First-principles data

[PBE+D3(BJ)] trigonal W₂S₃Te in P-3m1, #164, P3m1 ordering, 5% unlike pairs: formation energy = -0.7 eV/atom
[LDA] orthorhombic AlB₃N₄ in Imm2, #44: calculated smallest direct gap = 2.716 eV
[SevenNet-l3i5 (machine-learned potential)] orthorhombic Nb₂CN in Pmm2, #25, +1% isotropic strain within the (100) plane: lowest optical phonon at the zone centre (negative if imaginary) = 143.1 cm⁻¹
[r2SCAN+D3(BJ)] hydrogen bromide phase III: calculated smallest direct gap = 5.261 eV